Computed values

Crystal  Space group  Method  Lowest optical phonon at the zone centre (negative if imaginary) [cm⁻¹]
Zr2HfSiO8  #115  PET-OMat-S (machine-learned potential)  -214.3